First-principles data

wurtzite cadmium(II) oxide; DFT (LDA) (remark: doubtful); shear modulus (VRH average) 14.68 GPa; E_VRH 42.17 GPa; second-order elastic constant C11 144.2 GPa; second-order elastic constant C12 114.5 GPa; second-order elastic constant C13 100.6 GPa; second-order elastic constant C33 107.5 GPa
MgSn5O6 (P4mm); MACE-MPA-0+D3(BJ) (machine-learned potential); shear modulus (VRH average) 19.23 GPa; E_VRH 51.23 GPa; second-order elastic constant C11 98.26 GPa; second-order elastic constant C12 82.74 GPa; second-order elastic constant C13 29.31 GPa; second-order elastic constant C33 47.49 GPa
OsPt2 (Immm, no. 71); PET-OMat-S (machine-learned potential); shear modulus (VRH average) 120.2 GPa; E_VRH 315.8 GPa; Voigt-Reuss-Hill Poisson ratio ν_VRH 0.314; longitudinal wave speed c_L in a polycrystal 4.566 km s⁻¹; aggregate shear-wave velocity V_S 2.377 km s⁻¹; elastic Debye temperature θ_D 320.3 K
aluminum nitride (P63/mmc, no. 194); PET-OMat-S+D3(BJ) (machine-learned potential); shear modulus (VRH average) 190.0 GPa; E_VRH 455.4 GPa; energy relative to the rock-salt phase 163.5 meV per atom; Voigt-Reuss-Hill Poisson ratio ν_VRH 0.198; longitudinal wave speed c_L in a polycrystal 11.15 km s⁻¹; aggregate shear-wave velocity V_S 6.842 km s⁻¹ [measured: AlN (P63mc): shear modulus = 137 GPa (ceramic, 298 K, hot-pressed), Poisson's ratio = 0.26, longitudinal speed of sound = 11 km/s, transverse speed of sound = 6280 m/s (ceramic); AlN (phase not stated): Young's modulus = 310 GPa (ceramic, liquid-phase sintered)]